Calculated properties

SevenNet-l3i5 (machine-learned potential) run on In3Ga2As5 (R3m), (0001) in-plane biaxial strain of +1.5% finished: min. optical phonon freq. at Γ (imag. as negative) = 34.67 1/cm
r2SCAN run on paramontroseite vanadium dioxide, (001) in-plane biaxial strain of -1% finished: longest V–neighbour distance in the first coordination sphere = 2.089 angstrom, out-of-plane strain ε_⊥ for the (001) orientation = 0.851 %